- the gas-phase dissociative electron attachment e⁻ + V(NH2) → V + NH2⁻: r2SCAN-D4//ωB97X-D3(BJ) (remark: not checked against measurements; a ground state's spin is unsure) thermochemical threshold energy at 0 K 3.42 eV
- P substituting for Ni at the coincidence interface of NiAl(110) with bcc Ta(110), substituting on the most open Ni site, one solute atom per 0.70 nm², matched at 2:3 surface cells, rotated by 0°, Ta strained by 0.1% and 0.1%: r²SCAN (remark: not checked against measurements; an idealized interface, with no sites tried inside the Ta; the solute relaxes over 1 Å off that site) segregation energy from a substitutional site in bulk NiAl (negative if bound) -2.33 eV
- C vacancy near the SiO2-covered polar faces of 4H-SiC, 0.6 Å from interface 2 toward the 4H-SiC bulk, C face (000-1) of 4H-SiC in contact with SiO2, Si-coordinated site, CN = 4: HSE06 (remark: one site in one model; the defect moves or rebonds away from this site; this method missed its lab check) isotropic Si-29 hyperfine coupling of the atom with the most spin (charge state +1) -642.6 MHz
- elementary step SiF2I2* → SiFI2* + F* on Si-terminated MoSi2(10-11) (hexagonal phase): harmonic transition-state theory on optB88-vdW//rev-vdW-DF2 (remark: the same calculation in rev-vdW-DF2 missed its lab check on barriers) log10 of the forward rate constant in s⁻¹ (200 °C) 3.5, log10 of the forward rate constant in s⁻¹ (300 °C) 5.1, log10 of the forward rate constant in s⁻¹ (400 °C) 6.2, log10 of the reaction probability per collision from the gas (300 °C) -6.6
- ZrO2 in the tetragonal P42/nmc structure with La replacing 6.25% of the cations, charge-balanced by vacancies on 1.56% of the O sites, Zr30La2O63 SQS supercell, one configuration, matched to the polar phase's (111) plane at -3% biaxial strain, own lowest-energy orientation: r²SCAN (remark: not checked against measurements; the tetragonal cell is distorted, and is tetragonal only on average) mean optical permittivity 4.83
- AlN(0001) with its topmost Al atoms 75% NH2-capped and 25% NH3-capped, following MoOCl4 chemisorption via N-H* + MoOCl4 → N-MoOCl3* + HCl, H2 adsorbed, 10 Pa gas pressure, 1.00 nm² cell: transition-state theory on HSE06-D3(BJ)//r2SCAN+rVV10 (remark: not checked against measurements; the polar slab has an unscreened field; the precursor's own reaction is doubtful; the reference surface relaxed to a lower form) log10 of the equilibrium fractional coverage by the intact molecule, ignoring reactions (250 °C) -7.3
- Σ11 (77-1)/(-5-57)[1-10] asymmetric tilt grain boundary in rock-salt TiN: r²SCAN radius of the largest interstitial hole, to the nearest nucleus 2.20 Å
- the gas-phase dissociation Ti(tBu)Cl3 → Ti(tBu)Cl2 + Cl: r2SCAN-D4//ωB97X-D3(BJ) (remark: not checked against measurements) bond dissociation energy at 0 K 4.57 eV
- uncovered (111) face of copper: RPBE on r2SCAN+rVV10 geometries work function 4.61 eV
- isolated slab with 8 metal-atom layers built from bulk P42/nmc HfO2 in the (100) orientation, indexed in a 3.6 × 3.6 × 5.2 Å basis, double-sided H2O adsorption, 1 per side per 37 Å² cell: r2SCAN+rVV10 (remark: not checked against measurements; it may have no barrier to the lower form; sensitive to the arrangement of H; only metastable; the k-mesh can miss a band edge) electron affinity (from the bulk band edge, face with the higher vacuum level) 2.71 eV, electron affinity (from the bulk band edge, face with the lower vacuum level) 1.61 eV
- H2 on Si0.5Ge0.5(100) whose Si–Ge dimers carry OH on Si and H on Ge, alternating sides along the row, intact molecule, surface coverage 0.82 nm^-2: rev-vdW-DF2//r2SCAN+rVV10 (remark: not checked against measurements; one random arrangement of the alloy) adsorption energy (negative if bound) -0.07 eV
- gas-phase reaction HN(CH3)2 + cyclo[NHSiH2NHSiH2] → CH3N(CH3)SiH2NHSiH2NH2, second reactant: a molecular model of a silazane ring of two Si; surface modeled: silicon nitride: ωB97X-D3(BJ) H-N distance (reacting bond in the first reactant) 1.01 Å, H-N Mayer bond order (reacting bond in the first reactant) 0.98
- SiMe4 adsorbed on amorphous Al2O3 with 7.2 OH per nm², coverage 0.90 per nm², intact: ωB97M-V//r2SCAN+rVV10 (remark: not checked against measurements; one small patch, and a learned potential made the glass; the surface is metastable, as it has a lower form) adsorption energy (negative if bound) -0.60 eV
- clean Si(001)-(2×1) surface, εxx = εyy = +3.0%, reaction P (second layer) + Si (top layer) → P (top layer) + Si (second layer) (direct exchange between the top two layers; the two bonded atoms swap places directly, with no adatom or vacancy to help), lateral cell area of 2.51 nm²: r2SCAN+rVV10 (remark: not checked against measurements; a bare dimer is flat rather than buckled in some state; on this stretched face a flat dimer may be lower) reaction energy -0.74 eV
- InGaZnO4 (IGZO) in No. 10, S at the O position, cation-ordered structure, O site coordinated by 3 In + 1 Zn (mean distance 2.12 Å), total magnetic moment 0 μB for q = +4 and 1 μB for q = +3: DD-r2SCAN (remark: it has rearranged away from the named sites; one charge is never the lowest (negative U); an unsure charge correction) transition level above valence band (+4/+3) 2.57 eV, transition level below conduction band (+4/+3) 1.52 eV
- sixth transition state in the aqueous cleavage of the Si-N bond of Si(NH2)2(OH)-NHSiH3 (a cluster model of silicon nitride) by water (helped by H3PO4), 3 further explicit waters, etchant at 1 mol/L, associative path; at this point: H transfer: ωB97M-V/SMD//B3LYP-D4 Si-N Wiberg bond order (bond to the leaving group) 0.61, intrinsic atomic orbital charge on the central Si 1.82 e, intrinsic atomic orbital charge on the leaving N -1.05 e
- gas-phase dissociative ionization e⁻ + TiCpH → TiCp + H⁺ + 2 e⁻: PBE0-D3(BJ)//ωB97X-D3(BJ) (remark: not checked against measurements; a ground state's spin is unsure) thermochemical threshold energy at 0 K 16.67 eV
- Sn in place of one Si atom 2.7 Å below the Si-terminated IrSi(011) surface, axes b < a < c: rev-vdW-DF2 height of Sn above the clean surface's top atoms -2.46 Å, displacement of Sn from the lattice site 0.21 Å, distance from Sn to the nearest Ir 2.58 Å, distance from Sn to the nearest Si 2.92 Å, Bader charge of Sn 0.95 e, largest displacement of a host atom 0.46 Å
- W(110), with half a layer of O in threefold hollows (2×1), reaction Hf(NMe2)4 → Hf(NMe2)3* + NMe2* (Hf(NMe2)4 = tetrakis(dimethylamido)hafnium), 1.13 nm² cell: r2SCAN+rVV10 (remark: not checked against measurements) reaction energy (from the separated reactants to the adsorbed products) -3.28 eV
- gas-phase dissociative electron attachment e⁻ + AlEtCl2 → AlCl2⁻ + C2H5: PBE0-D3(BJ)//ωB97X-D3(BJ) (remark: not checked against measurements) thermochemical threshold energy at 0 K 0.95 eV
- phosphorus-doped Si3Ge (space group P-4m2) at a dopant concentration of 1.5×10²¹ cm⁻³ (4.17% of the silicon sites), ordered alloy, periodic array of neutral dopants, site beside 4 Si, at the undoped r2SCAN lattice, site symmetry -42m, no spin-orbit coupling: r²SCAN (remark: not checked against measurements) computed band gap of the undoped host 0.553 eV
- F on O's site in amorphous In-Ga-Zn oxide (In:Ga:Zn = 5:1:6), at an O site originally bonded to Zn at 1.91 Å, Zn at 1.93 Å, Zn at 1.94 Å, Zn at 1.98 Å, Fermi level at the conduction band minimum, against ½F2 and ½O2: DD-PBE0 (remark: a learned potential made the glass; not checked against measurements; one site in one model) formation energy (charge +1) -0.68 eV, formation energy (charge -1) -0.20 eV
- gas-phase dissociation AlH(tBu) → Al(tBu) + H: CCSD(T)//ωB97X-D3(BJ) (remark: not checked against measurements) bond dissociation energy at 0 K 1.96 eV
- reaction Rh(acac)(CO)2* → Rh(CH3C(O)CC(CH3)O)(CO)2* + H* on Al/Rh-terminated RhAl(110), acac: acetylacetonate: r2SCAN+rVV10//rev-vdW-DF2 (remark: the same calculation in rev-vdW-DF2 missed its lab check; further bonds break past the saddle) activation barrier from the adsorbed reactant 0.48 eV, energy of the transition state relative to the gas-phase reactant -2.73 eV
- Si2N2O in Cmc21, Zn on Si's site, net spin 1 μB at charge -1 and 0 μB at charge -2: DD-r2SCAN transition level above valence band (-1/-2) 2.83 eV, transition level below conduction band (-1/-2) 5.22 eV
- CHOH* dissociation into CH* and OH* on Ir(211): rev-vdW-DF2 C-O distance in the transition state (breaking bond) 2.00 Å, magnitude of the transition state's imaginary frequency (rigid slab) 346 cm-1, net Bader charge on the adsorbate in the transition state -0.42 e, zero-point correction to the forward barrier -0.05 eV
- CHOH adsorbed on Ru(0001) precovered with 1.3 (EtCp) per nm², 1.59 nm² cell: RPBE//rev-vdW-DF2 (remark: the same calculation in rev-vdW-DF2 missed its lab check on clean surfaces; an adsorbed state may be short-lived) formation energy (against CH4(g), H2O(g) and H2(g)) 2.14 eV
- a-InGaZnO (In:Ga:Zn = 4:2:3), 16 Ga atoms, no defects, quench #2: r²SCAN (remark: such values missed their lab check; a learned potential made the glass) mean size of the quadrupole coupling C_Q of ⁷¹Ga (over all) 15.4 MHz, mean size of the quadrupole coupling C_Q of ⁷¹Ga (over the 12 bonded to 4 O) 14.8 MHz, mean size of the quadrupole coupling C_Q of ⁷¹Ga (over the 4 bonded to 5 O) 17.0 MHz
- an O vacancy with added 2 H near the interface of amorphous HfO2 on amorphous In3GaZn2O8, 0.0 Å into the amorphous HfO2 from interface 2: r²SCAN (remark: one site in one model; one charge is only metastable; the glass itself may hold the carrier; the passivant doesn't stay bonded at the defect; a nearby site is lower; a lower state of another sort isn't counted; includes a wider rearrangement of the stack; the same calculation in HSE06 missed its lab check) transition level above valence band of amorphous In3GaZn2O8 (+4/+2) 1.50 eV
- the gas-phase dissociation Nb(OMe)3⁻ → Nb(OMe)2 + OCH3⁻: ωB97M-V//ωB97X-D3(BJ) (remark: not checked against measurements) dissociation energy at 0 K 2.70 eV
- model SiOCH: methylated a-SiO2, 2.8 Si-CH3 nm⁻², 1.4 OH nm⁻², trimethylamine adsorbed, slab cell with a surface area of 1.45 nm²: transition-state theory on rev-vdW-DF2//r2SCAN+rVV10 (remark: not checked against measurements; one patch of a glass that a learned potential made; the slab may have a lower form) Arrhenius activation energy of molecular desorption (250 °C) 0.68 eV, log10 of the rate constant of molecular desorption in s⁻¹ (150 °C) 8.1, log10 of the rate constant of molecular desorption in s⁻¹ (250 °C) 9.6, log10 of the rate constant of molecular desorption in s⁻¹ (350 °C) 10.7, log10 of the rate constant of molecular desorption in s⁻¹ (450 °C) 11.4
- the gas-phase dissociation SiH3(StBu) → SiH3 + StBu: B2GP-PLYP-D3(BJ)//ωB97X-D3(BJ) (remark: not checked against measurements) bond dissociation energy at 0 K 3.56 eV